Computed values

In-Ga-Zn oxide (amorphous, 1:4:1 metal atomic ratio), O atom (bonded to 1 In and 2 Ga at 1.84 to 2.14 Å), pristine structure from quench run 8 by LAK on r²SCAN geometries (remark: such values missed their lab check; a learned potential made the glass) -> ¹⁷O quadrupole coupling constant (C_Q) 4.88 MHz
non-crystalline Ga-Zn oxide of metal composition Ga:Zn = 1:5, O atom (neighbours Zn at 1.87 Å (which has 4 O), Ga at 1.87 Å (3 O), Zn at 1.91 Å (4 O); 2.42 Å from the defect) at an O vacancy (charge 0; the missing O was bonded to 1 Ga and 3 Zn; nearest metals Ga at 1.5 Å, Zn at 1.6 Å, Zn at 2.7 Å, Zn at 2.8 Å and Zn at 3.1 Å) by HSE06 on r²SCAN geometries (remark: such values missed their lab check; a learned potential made the glass) -> ¹⁷O quadrupole coupling constant (C_Q) 4.54 MHz, EFG asymmetry parameter η 0.42
In-Ga-Zn oxide (amorphous, 1:3:2 metal atomic ratio), O atom (bonded to 2 Ga and 1 Zn; 3.03 Å from the defect) at an O vacancy holding one H (charge -1; as H on metal; the missing O was bonded to 2 Ga and 1 Zn; nearest metals Ga at 1.5 Å, Ga at 1.6 Å, Zn at 2.0 Å, Ga at 3.5 Å and Zn at 3.5 Å) by LAK on r²SCAN geometries (remark: such values missed their lab check; a learned potential made the glass; metals trap two of the electrons, and in HSE06 such forms are almost never as stable as charge +1; the sign means little, as η is near 1) -> ¹⁷O quadrupole coupling constant (C_Q) -3.60 MHz
In-Ga-Zn oxide (amorphous, 10:1:1 metal atomic ratio), O atom (bonded to 3 In; 3.27 Å from the defect) at an O vacancy (charge +2; the missing O was bonded to 2 In and 2 Zn; nearest metals Zn at 2.2 Å, In at 2.3 Å, In at 2.5 Å, Zn at 2.5 Å and In at 3.4 Å) by DFT-r2SCAN (remark: such values missed their lab check; a learned potential made the glass) -> ¹⁷O quadrupole coupling constant (C_Q) 4.73 MHz, EFG asymmetry parameter η 0.39
amorphous In-Ga-Zn oxide (In:Ga:Zn = 2:1:2), O atom (bonded to 1 Ga and 3 Zn; 2.88 Å from the defect) at an O vacancy with one H 3.2 Å away (charge -1; as H on metal; the missing O was bonded to 1 In, 1 Ga and 2 Zn; the metals nearest to the vacant site are Ga at 1.5 Å, In at 1.9 Å, Zn at 2.2 Å, In at 3.0 Å and In at 3.6 Å) by HSE06 on r²SCAN geometries (remark: such values missed their lab check; a learned potential made the glass; metals trap two of the electrons, and in HSE06 such forms are almost never as stable as charge +1) -> ¹⁷O quadrupole coupling constant (C_Q) -2.91 MHz
amorphous Ga-Zn oxide (Ga:Zn = 5:1), O atom (bonded to 3 Ga at 1.82 to 1.93 Å), defect-free, quenched sample 8 by r²SCAN with semicore states (remark: such values missed their lab check; a learned potential made the glass) -> ¹⁷O quadrupole coupling constant (C_Q) 5.51 MHz
In-Ga-Zn oxide (amorphous, 2:1:3 metal atomic ratio), O atom (bonded to 3 In and 1 Zn; to 2 In and 2 Zn without the defect; 2.79 Å from the defect) at an O vacancy with one H 3.6 Å away (charge -1; as H on metal; the missing O was bonded to 1 In, 2 Ga and 1 Zn; the metals nearest to the vacant site are Ga at 1.3 Å, In at 1.7 Å, Zn at 2.7 Å, Ga at 3.1 Å and Zn at 3.3 Å) by DFT-r2SCAN (remark: such values missed their lab check; a learned potential made the glass; metals trap two of the electrons, and in HSE06 such forms are almost never as stable as charge +1) -> ¹⁷O quadrupole coupling constant (C_Q) 2.58 MHz, EFG asymmetry parameter η 0.49
non-crystalline Ga-Zn oxide of metal composition Ga:Zn = 2:1, O atom (bonded to 2 Ga and 2 Zn at 1.88 to 2.13 Å) (the higher in coupling of 2 such), pristine structure from quench run 3 by LAK on r²SCAN geometries (remark: such values missed their lab check; a learned potential made the glass) -> ¹⁷O quadrupole coupling constant (C_Q) 2.74 MHz